First-principles data

When InP (P63mc, hexagonal) (wurtzite-type, sheared along [-12-10] on (10-10) with the remaining stresses relaxed to zero) is calculated with r²SCAN, the true shear stress (at 21% shear strain) is 5.42 GPa, the true shear stress (at 24.5% shear strain) is 5.73 GPa, the true shear stress (at 28% shear strain) is 5.89 GPa, the true shear stress (at 31.5% shear strain) is 5.85 GPa and the true shear stress (at 35% shear strain) is 5.35 GPa.
When an ordered monolayer of the amine C4H11N (R-NH2 → RNH2*, R = butyl) on unmodified ZrN (100) surface (1-molecule cell, 4.77 molecules/nm²) is calculated with optB88-vdW on rev-vdW-DF2 geometries (remark: this kind of calculation missed its lab check; such changes were mostly too negative; noisy by about 0.05 eV; its size may be too small, as electrons can leak through the layer), the change in work function on coating is -1.04 eV.
We ran r²SCAN on anatase TiO2 (I41/amd) with Sb at 1.56% of the Ti positions and a dopant density of 4.6 × 10²⁰ /cm³ (periodic dopants in the neutral charge state, lattice vectors of the r2SCAN-relaxed undoped host, spin-orbit effects omitted) (remark: not checked against measurements) and found that its dopant scattering potential for electrons (rms matrix element times cell volume, between states 0.66 Å⁻¹ apart and 0.12 eV from the band edge) is 38 eV Å³.
We ran transition-state theory with Eckart tunneling on r2SCAN-D4//ωB97X-D3(BJ) on the gas-phase protolysis GeH4 + CH3CH2OH → GeH3OCH2CH3 + H2 (remark: the same calculation in ωB97M-V missed its lab check on rates) and found that its log10 of the rate constant in cm³ molecule⁻¹ s⁻¹ (100 °C, high-pressure limit) is -35.0, its log10 of the rate constant in cm³ molecule⁻¹ s⁻¹ (200 °C, high-pressure limit) is -30.4, its log10 of the rate constant in cm³ molecule⁻¹ s⁻¹ (300 °C, high-pressure limit) is -27.4 and its log10 of the rate constant in cm³ molecule⁻¹ s⁻¹ (400 °C, high-pressure limit) is -25.2.
When the bimolecular gas-phase abstraction step SiCl3 + MoO2F2 → SiCl3F + MoO2F is calculated with ωB97X-D3(BJ), the Hirshfeld charge on the Mo in the first product is 0.95 e, the Si-F distance (new bond in the second product) is 1.58 Å, the Si-F Mayer bond order (new bond in the second product) is 1.18 and the Hirshfeld charge on the Si in the second product is 0.42 e.
We ran rev-vdW-DF2 on r2SCAN+rVV10 geometries on one Ar atom in amorphous Ta3N5 (at one cell's bottleneck, centred 1.65 Å from the nearest atom of the undisturbed glass, closest contact Ar to N 2.61 Å) (remark: not checked against measurements; a learned potential made the glass; bonds of the glass change; what the saddle joins is unconfirmed; the barrier is only a lower bound for its path; a lower path may be missing) and found that its barrier to permeation (highest point of the easiest path through the glass, relative to the free gas) is 5.30 eV and its barrier to diffusion (highest point of the easiest path through the glass, relative to the lowest site) is 3.71 eV.
When the band of the symmetric Mo-F stretch of F bonded to Mo (one mode per cell) at the reacting site after the step O-H* + O-MoF5* → (O)2MoF4* + HF (earlier: MoF6 binds at O-H and loses F as HF) on hydroxylated α-Al2O3(0001) slab bearing 15.3 bridging OH per square nanometer of surface (in-plane cell area of 1.4 nm²) is calculated with rev-vdW-DF2 (remark: such values missed their lab check in r2SCAN+rVV10; the product may have lower forms; less sure, as it couples to atoms that were held), the harmonic wavenumber is 603 cm-1.
We ran r2SCAN with semicore states on an O atom (bonded to 2 In and 1 Ga at 1.85 to 2.12 Å) in a-InGaZnO (In:Ga:Zn = 2:3:1) (defect-free, melt-quenched sample 4) (remark: such values missed their lab check; a learned potential made the glass) and found that its quadrupole coupling C_Q of ¹⁷O is 4.50 MHz.
When a free-standing 0.47 nm diameter [100] nanowire of Al3Hf (I4/mmm) (D022 structure, 4 atoms per repeat, as Al3Hf, 300 K, current along the wire) is calculated with r²SCAN (remark: not checked against measurements; magnetic here, unlike the bulk, perhaps spuriously; functionals differ widely on its moments; another spin state competes), the ballistic conductance is 1.01 G₀, the ballistic conductance per cross-sectional area is 0.452 ×10¹⁵ S/m², the ratio to the bulk's ballistic conductance per area is 0.868, the ratio to the bulk's conductivity (at the same constant relaxation time) is 0.454 and the share of the ballistic conductance in the majority spin channel is 15 %.
We ran HSE06 on r2SCAN+rVV10 geometries on the tetragonal (P42/nmc) phase of Hf0.75Zr0.25O2 doped with Sr on 6.25% of cation sites, with 3.12% of the O sites vacant for charge compensation (unstressed, disorder represented by a single Hf23Zr7Sr2O62 quasirandom cell) (remark: the same calculation in r2SCAN+rVV10 missed its lab check; the tetragonal cell is distorted, and is tetragonal only on average) and found that its energy relative to the polar Pca21 phase is -18.7 meV per formula unit.
We ran DD-r2SCAN + one-dimensional multiphonon theory with HSE06 coupling on Cu on Si's site in zinc-blende SiGe (F-43m) (an ordered alloy, net spin 0 μB at charge -1 and 1 μB at charge -2) (remark: the spin is unsure; other routes probably dominate; such values missed their lab check badly, and real capture can be far faster) and found that its direct multiphonon capture cross-section at 300 K (electron capture at charge -1) is 2e-21 cm².
When Ru(dmbd)(CO)3 adsorbed on Ru(10-15) precovered with 11.8 H per nm² (1.69 nm² cell, dmbd: 2,3-dimethylbutadiene) is calculated with optB88-vdW//rev-vdW-DF2 (remark: the same calculation in rev-vdW-DF2 missed its lab check on clean surfaces; an adsorbed state may be short-lived; it may split as it lands), the adsorption energy (negative if bound) is -2.46 eV and the change in adsorption energy from the clean surface (positive if weaker) is 2.21 eV.